| Formula | Space group | System | Method | Remark | Result |
|---|---|---|---|---|---|
| Ca5Ta4O15 | P-3c1 | electrons | HSE06 with spin–orbit coupling | - | peak τ-scaled power factor σS²/τ at 300 K 11 ×10¹⁰ W/(m K² s); peak τ-scaled power factor σS²/τ at 600 K 24 ×10¹⁰ W/(m K² s); peak τ-scaled power factor σS²/τ at 900 K 32 ×10¹⁰ W/(m K² s) |
| Ca₂Pt₂Si | C2/c, no. 15 | - | r2SCAN | - | fraction of daylight transmitted by a 10-nm-thick film 32 % |
| ZnPtIrO₆ | P-31c, no. 163 | - | r2SCAN | - | net magnetic moment μ 0.0 Bohr magnetons per atom |
| LaNi3Pt2 | Cmmm | - | r²SCAN with spin–orbit coupling | - | La orbital magnetic moment (spin quantization axis along c) -0.009 μB; Pt orbital magnetic moment (spin quantization axis along c) 0.043 μB; orbital magnetic moment of lanthanum with spins along the b axis -0.007 μB; orbital magnetic moment of platinum with spins along the b axis 0.047 μB |
| SrPt₂In₂ | I4/mmm, no. 139 | - | r2SCAN | - | electric field gradient Vzz at Pt -15.0 ×10²¹ V/m²; EFG asymmetry parameter η at the Pt site 0.00 |
| Nb₄Cr₂Ga₃C₃ | C2/c, no. 15 | - | r2SCAN | - | formation energy relative to the convex hull 65 meV atom⁻¹ |
| ordered HgGe₀.₅Si₀.₅As₂ | I-4, no. 82 | valence-band holes | HSE06 with spin–orbit coupling | - | maximum PF/τ at 300 K with a Seebeck coefficient of at least 100 μV/K in magnitude 4.6 ×10¹⁰ W/(m K² s); maximum PF/τ at 600 K with a Seebeck coefficient of at least 100 μV/K in magnitude 23 ×10¹⁰ W/(m K² s) |
| TiFe₂Ir | P4/mmm, no. 123 | - | r2SCAN | - | EFG asymmetry parameter η at the Fe site 0.14 |
| KZrTe₂ | R3m, no. 160 | - | r²SCAN+rVV10 | - | universal anisotropic index 0.22 |
| Ti₃SnO₇ | P2₁/m, no. 11 | O monovacancy, site 2e at 0.34 0.25 0.45 | DD-RSH-CAM | further charges may be stable; By its imaginary polar vibration the perfect crystal would distort at 0 K, and these numbers are for the undistorted form | (2+/0) charge transition level above the VBM 2.33 eV; (2+/0) charge transition level below the CBM 0.77 eV |
| osmium sesquisilicide (Os₂Si₃) | Pbcn, no. 60 | substitutional N impurity at the Si site, site 8d at 0.13 0.4 0.4 | DD-RSH-CAM | further charges may be stable | (+/0) charge transition level above the VBM 0.43 eV; (+/0) charge transition level below the CBM 0.74 eV; (0/3−) charge transition level above the VBM 0.67 eV; (0/3−) charge transition level below the CBM 0.50 eV |
| barium tetragermanate-type BaSi₄O₉ | P321, no. 150 | substitutional Cl impurity at the O site, site 6g at 0.11 0.79 0.33, in the growth that favours it most | r²SCAN with HSE06 band edges | further charges may be stable | defect formation energy ΔHD,q (q = +1, EF = EV) -0.88 eV |
| Na2HgMnBr6 | R3 | - | r²SCAN+U+rVV10 | - | electric field gradient Vzz at Hg 3.05 ×10²¹ V/m²; EFG asymmetry parameter η at the Hg site 0.02; Hg quadrupolar coupling magnitude 28.5 MHz; frequency of the uppermost Hg NQR line 14.3 MHz |
| Rh2PtZn3 | P4/mmm | - | r2SCAN | - | electric field gradient Vzz at Pt -5.28 ×10²¹ V/m²; EFG asymmetry parameter η at the Pt site 0.00 |
| Cr₂Pd₉Pt | P4/mmm, no. 123 | - | r²SCAN with spin–orbit coupling | - | magnetocrystalline anisotropy coefficient -0.30 MJ/m³; E_MAE -0.17 meV per magnetic atom |
| Ti₂Pt₂GaSb | I-42d, no. 122 | - | HSE06 with spin–orbit coupling | - | ratio of electrical conductivity to relaxation time at 900 K without doping 0.0036 ×10¹⁸ per Ω m s |
| ZrTi3N4 | Pm-3m | dilute Pd solute | r2SCAN | it replaces N | E_sol at the solubility limit 2.06 eV |
| LaBiO₄ | C2/c, no. 15 | Bi-on-La antisite, in equilibrium with the phases into which the crystal would decompose | r²SCAN with HSE06 band edges | - | defect formation enthalpy with the Fermi energy at midgap 0.13 eV |
| HfPt₅Sb | P4/mmm, no. 123 | - | r2SCAN | - | electric field gradient Vzz at Hf -5.04 ×10²¹ V/m²; Hf quadrupolar coupling magnitude 410 MHz; frequency of the uppermost Hf NQR line 88.0 MHz |
| Cu2Al2Te3S | C2 | S vacancy | DD-RSH-CAM | - | (0/−) charge transition level above the VBM 1.58 eV; (0/−) charge transition level below the CBM 0.89 eV; (−/2−) charge transition level above the VBM 1.96 eV; (−/2−) charge transition level below the CBM 0.51 eV |
| Zr₃Mn₂Au | P4/mmm, no. 123 | - | r2SCAN | - | Curie point temperature 990 K; mean-field critical temperature 1290 K; Curie–Weiss temperature 1290 K; width of the magnon spectrum 394 meV; spin-wave stiffness coefficient 759 meV Å²; magnetic exchange stiffness (Aex) 12 pJ/m |
| MnGa₂SeS₃ | P1, no. 1 | - | r2SCAN | - | rms vibrational amplitude of manganese along a single axis at T = 0 K 0.051 Å; rms vibrational amplitude of gallium along a single axis at T = 0 K 0.044 Å; rms vibrational amplitude of selenium along a single axis at T = 0 K 0.044 Å; rms vibrational amplitude of sulfur along a single axis at T = 0 K 0.053 Å |
| hexagonal LaCl3 | P63/m | electrons | HSE06 with spin–orbit coupling | - | peak τ-scaled power factor σS²/τ at 300 K 4.1 ×10¹⁰ W/(m K² s); peak τ-scaled power factor σS²/τ at 600 K 9.7 ×10¹⁰ W/(m K² s); peak τ-scaled power factor σS²/τ at 900 K 16 ×10¹⁰ W/(m K² s) |
| clinopyroxene MgGeO3 | C2/c | neutral Ge vacancy, Ge-rich | r2SCAN | - | energy of formation with atoms fixed at their unrelaxed positions 12.01 eV; net moment change 2 μB |
| Na3FeO3 | P21/c | - | r²SCAN with spin–orbit coupling | - | magnetocrystalline anisotropy coefficient 0.011 MJ/m³; E_MAE 0.0066 meV per magnetic atom |
| NaZnHSe | R-3m, no. 166 | at 300 K | r2SCAN | - | percentage of the inverse lifetime of heat-carrying phonons due to four-phonon collisions 11; coherences' conductivity κC as a percentage of total lattice thermal conductivity 7 |
| ordered MgBr₀.₅Cl₁.₅ | R-3m, no. 166 | Br interstitial, in the growth that favours it most | r²SCAN+rVV10 with HSE06 band edges | - | defect formation energy ΔHD,q (q = -1, EF = EV) 6.48 eV |
| V2RuRh | Amm2 | - | r²SCAN with spin–orbit coupling | - | Ru orbital magnetic moment (spin quantization axis along c) 0.000 μB; orbital moment of Ru for a-axis magnetisation 0.003 μB |
| Sr₃GaAl | Pmmn, no. 59 | - | r2SCAN | - | net magnetic moment μ 0.0 Bohr magnetons per atom |
| lanthanum ditelluride (LaTe₂) | Pma2, no. 28 | n-type carriers | HSE06 with spin–orbit coupling | - | thermopower at 900 K for a doping level of 1e+20 cm⁻³ 36 μV/K |
| HgMnBr₄ | R-3m, no. 166 | - | r²SCAN+U+rVV10 | - | Curie point temperature 2.7 K |
| MnO(SO4) | C2/c | - | r²SCAN with spin–orbit coupling | - | magnetocrystalline anisotropy coefficient 0.059 MJ/m³; E_MAE 0.028 meV per magnetic atom |